DFT results

Within r2SCAN+rVV10, the etch step F2(g) → F (on a further Si and a further Si) + F (on a further Si), with the surface's Si-Si parted (the first reaction of F2 near the Si-O back bond of (*O)2(*SiF)SiF; O inserted in two of its back bonds) on Si(100)(2×1) with two F atoms per dimer (one on each Si) (periodic slab with a lateral area of 1.18 nm²) (remark: not checked against measurements) is found to have a reactant adsorption energy (negative if bound) of -0.18 eV and a reaction energy ΔE_r (product relative to isolated reactants) of -6.02 eV.

Within r2SCAN-D4//ωB97X-D3(BJ), the gas-phase oxidative addition Mo(CH2CHCH2)Cp(CO) + Si2H6 → Mo(CH2CHCH2)(SiH3)2Cp(CO) (remark: the same calculation in ωB97M-V missed its lab check on activation energies; part of the path wasn't followed, so the barrier may be higher) is found to have a singlet TS enthalpy at 298 K with respect to the isolated reactants (step 1 of 2) of -6.9 kJ mol⁻¹.

Within transition-state theory on rev-vdW-DF2//r2SCAN+rVV10, the reaction HfCl4 → HfCl3* + Cl* at a full inhibitor layer of benzaldehyde (bound by benzaldehyde → C7H5O* + ½ H2; 2.0 per nm²) on bare W(110) (1.48 nm² cell, gas at 10 Pa) (remark: not checked against measurements; from a constrained structure, not a true saddle; the inhibitors move aside, over an unknown barrier; with estimated vibrations) is found to have a decadic logarithm of the rate coefficient in s⁻¹ for reaction out of the adsorbed state at 250 °C of 12.2.

Within DD-PBE0 on HSE06 geometries, an oxygen–silicon divacancy (v_{O}–v_{Si}) in hafnon (hafnium silicate) (charge -3, spin 1/2, about Cs symmetry, nucleus: Hf with 7 O at 1.98 to 2.37 Å, 3.64 Å from the atom with the most spin) is found to have an atomic spin population (Voronoi partitioning) of 0.193 electrons.